Computed values

Ir(111) (clean surface), ordered monolayer of the carboxylic acid C8H8O2 (R-COOH → RCOO* + ½ H2, R = benzyl), areal density 3.93 nm⁻², 2-molecule supercell
functional: rev-vdW-DF2
remark: this kind of calculation missed its lab check
monolayer thickness (top atom of the uncoated surface to top atom of the molecules, excluding H): 7.0 angstrom

adsorbate-free AlN(10$\bar{1}$0), ordered monolayer of the phosphonic acid C2H7O3P (R-PO(OH)2 → RPO3H* + H*, R = ethyl, H* on a surface anion), areal density 4.32 nm⁻², 2-molecule supercell
functional: rev-vdW-DF2
remark: this kind of calculation missed its lab check; protons moved, so the layer isn't quite the equation's product; the molecules pull a cation off the surface, and may etch it
monolayer thickness (top atom of the uncoated surface to top atom of the molecules, excluding H): 4.9 angstrom

bare θ-TaN(0001), ending in Ta, ordered monolayer of the amine C8H19N (R-NH2 → RNH2*, R = octyl), 5.38 molecules per nm², 2 per cell
functional: rev-vdW-DF2
remark: this kind of calculation missed its lab check
monolayer thickness (top atom of the uncoated surface to top atom of the molecules, excluding H): 11.6 angstrom

Ta(110) (clean surface), ordered monolayer of the thiol C11H22S (R-SH → RS* + ½ H2, R = undec-10-enyl), areal density 4.35 nm⁻², 1-molecule supercell
functional: rev-vdW-DF2
remark: this kind of calculation missed its lab check
monolayer thickness (top atom of the uncoated surface to top atom of the molecules, excluding H): 13.4 angstrom

Al(111) (clean surface), ordered monolayer of the amine C6H7N (R-NH2 → RNH2*, R = phenyl), areal density 4.15 nm⁻², 2-molecule supercell
functional: rev-vdW-DF2
remark: this kind of calculation missed its lab check; not every molecule is bonded to the surface
monolayer thickness (top atom of the uncoated surface to top atom of the molecules, excluding H): 5.9 angstrom

clean rutile TiO$_2$ (110) surface, ordered monolayer of the thiol C12H10S (R-SH → RS* + H*, R = biphenyl-4-yl, H* on a surface anion), areal density 3.49 nm⁻², 2-molecule supercell
functional: rev-vdW-DF2
remark: this kind of calculation missed its lab check; sensitive to the slab's thickness
monolayer thickness (top atom of the uncoated surface to top atom of the molecules, excluding H): 7.6 angstrom

bare tetragonal SrTiO3(001), TiO2-ended, ordered monolayer of the phosphonic acid C6H7O3P (R-PO(OH)2 → RPO3H* + H*, R = phenyl, H* on a surface anion), areal density 3.3 nm⁻², 1-molecule supercell
functional: rev-vdW-DF2
remark: this kind of calculation missed its lab check
monolayer thickness (top atom of the uncoated surface to top atom of the molecules, excluding H): 6.7 angstrom

bare RuAl(110), ordered monolayer of the phosphonic acid C11H23O3P (R-PO(OH)2 → RPO3H* + ½ H2, R = undec-10-enyl), 3.19 molecules per nm², 2 per cell
functional: rev-vdW-DF2
remark: this kind of calculation missed its lab check; r2SCAN+rVV10's magnetism here may be an artefact
monolayer thickness (top atom of the uncoated surface to top atom of the molecules, excluding H): 10.8 angstrom

adsorbate-free TiN(100), ordered monolayer of the alkyne C12H5F17 (R-C≡CH → RCC* + ½ H2, R = 1H,1H,2H,2H-perfluorodecyl), areal density 3.74 nm⁻², 2-molecule supercell
functional: rev-vdW-DF2
remark: this kind of calculation missed its lab check
monolayer thickness (top atom of the uncoated surface to top atom of the molecules, excluding H): 15.6 angstrom

Re(0001) (clean surface), ordered monolayer of the phosphonic acid C10H6F17O3P (R-PO(OH)2 → RPO3H* + ½ H2, R = 1H,1H,2H,2H-perfluorodecyl), areal density 2.54 nm⁻², 1-molecule supercell
functional: rev-vdW-DF2
remark: this kind of calculation missed its lab check
monolayer thickness (top atom of the uncoated surface to top atom of the molecules, excluding H): 12.1 angstrom

Cu(100) (clean surface), ordered monolayer of the amine C6H7N (R-NH2 → RNH2*, R = phenyl), areal density 3.94 nm⁻², 2-molecule supercell
functional: rev-vdW-DF2
remark: this kind of calculation missed its lab check; not every molecule is bonded to the surface
monolayer thickness (top atom of the uncoated surface to top atom of the molecules, excluding H): 5.6 angstrom

bare Ni(111), ordered monolayer of the alcohol C8H18O (R-OH → RO* + ½ H2, R = octyl), 3.85 molecules per nm², 1 per cell
functional: rev-vdW-DF2
remark: this kind of calculation missed its lab check
monolayer thickness (top atom of the uncoated surface to top atom of the molecules, excluding H): 8.4 angstrom

Nb(110) (clean surface), ordered monolayer of the carboxylic acid C19H38O2 (R-COOH → RCOO* + ½ H2, R = octadecyl), areal density 5.21 nm⁻², 2-molecule supercell
functional: rev-vdW-DF2
remark: this kind of calculation missed its lab check; a carboxylate has bent over, and binds through its carbon too
monolayer thickness (top atom of the uncoated surface to top atom of the molecules, excluding H): 22.0 angstrom

hydroxylated α-Al$_2$O$_3$(0001) (15.3 bridging OH/nm²), ordered monolayer of the silanetriol C11H24O3Si (O-H* + R-Si(OH)3 → O-Si(OH)2R* + H2O, R = undec-10-enyl), areal density 3.41 nm⁻², 2-molecule supercell
functional: rev-vdW-DF2
remark: this kind of calculation missed its lab check; the silanes aren't cross-linked
monolayer thickness (top atom of the uncoated surface to top atom of the molecules, excluding H): 11.5 angstrom

bare β-Ga2O3(010), ordered monolayer of the sulfonic acid C18H38O3S (R-SO3H → RSO3* + H*, R = octadecyl, H* on a surface anion), 1.46 molecules per nm², 1 per cell
functional: rev-vdW-DF2
remark: this kind of calculation missed its lab check
monolayer thickness (top atom of the uncoated surface to top atom of the molecules, excluding H): 8.1 angstrom

bare monoclinic WO3(001), ordered monolayer of the carboxylic acid C12H22O2 (R-COOH → RCOO* + H*, R = undec-10-enyl, H* on a surface anion), 3.69 molecules per nm², 2 per cell
functional: rev-vdW-DF2
remark: this kind of calculation missed its lab check; protons moved, so the layer isn't quite the equation's product
monolayer thickness (top atom of the uncoated surface to top atom of the molecules, excluding H): 10.3 angstrom

Pd(111) (clean surface), ordered monolayer of the phosphonic acid C4H11O3P (R-PO(OH)2 → RPO3H* + ½ H2, R = butyl), areal density 3.81 nm⁻², 1-molecule supercell
functional: rev-vdW-DF2
remark: this kind of calculation missed its lab check; r2SCAN+rVV10's magnetism here may be an artefact
monolayer thickness (top atom of the uncoated surface to top atom of the molecules, excluding H): 6.1 angstrom

adsorbate-free MgO(100), ordered monolayer of the alcohol C12H26O (R-OH → RO* + H*, R = dodecyl, H* on a surface anion), areal density 3.25 nm⁻², 2-molecule supercell
functional: rev-vdW-DF2
remark: this kind of calculation missed its lab check; protons moved, so the layer isn't quite the equation's product
monolayer thickness (top atom of the uncoated surface to top atom of the molecules, excluding H): 10.7 angstrom

bare Co(0001), ordered monolayer of the carboxylic acid C13H10O2 (R-COOH → RCOO* + ½ H2, R = biphenyl-4-yl), 3.81 molecules per nm², 2 per cell
functional: rev-vdW-DF2
remark: this kind of calculation missed its lab check
monolayer thickness (top atom of the uncoated surface to top atom of the molecules, excluding H): 10.3 angstrom

clean rutile GeO$_2$ (110) surface, ordered monolayer of the thiol C6H6S (R-SH → RS* + H*, R = phenyl, H* on a surface anion), areal density 2.8 nm⁻², 1-molecule supercell
functional: rev-vdW-DF2
remark: this kind of calculation missed its lab check; sensitive to the slab's thickness
monolayer thickness (top atom of the uncoated surface to top atom of the molecules, excluding H): 3.8 angstrom

Au(111) (clean surface), ordered monolayer of the phosphonic acid C12H11O3P (R-PO(OH)2 → RPO3H* + ½ H2, R = biphenyl-4-yl), areal density 4.58 nm⁻², 2-molecule supercell
functional: rev-vdW-DF2
remark: this kind of calculation missed its lab check; without the herringbone reconstruction
monolayer thickness (top atom of the uncoated surface to top atom of the molecules, excluding H): 11.7 angstrom

adsorbate-free GaN(10$\bar{1}$0), ordered monolayer of the phosphonic acid C12H27O3P (R-PO(OH)2 → RPO3H* + H*, R = dodecyl, H* on a surface anion), areal density 3.04 nm⁻², 1-molecule supercell
functional: rev-vdW-DF2
remark: this kind of calculation missed its lab check; protons moved, so the layer isn't quite the equation's product
monolayer thickness (top atom of the uncoated surface to top atom of the molecules, excluding H): 11.5 angstrom

clean rutile SnO$_2$ (110) surface, ordered monolayer of the carboxylic acid C5H10O2 (R-COOH → RCOO* + H*, R = butyl, H* on a surface anion), areal density 2.33 nm⁻², 1-molecule supercell
functional: rev-vdW-DF2
remark: this kind of calculation missed its lab check; sensitive to the slab's thickness
monolayer thickness (top atom of the uncoated surface to top atom of the molecules, excluding H): 3.0 angstrom

hydroxylated wurtzite ZnO(0001), with 5.6 bridging OH per nm², ordered monolayer of the aminosilane C12H29NSi (O-H* + R-SiMe2(NMe2) → O-SiMe2R* + HNMe2, R = octyl), 2.77 molecules per nm², 1 per cell
functional: rev-vdW-DF2
remark: this kind of calculation missed its lab check; the polar slab has an unscreened field
monolayer thickness (top atom of the uncoated surface to top atom of the molecules, excluding H): 7.5 angstrom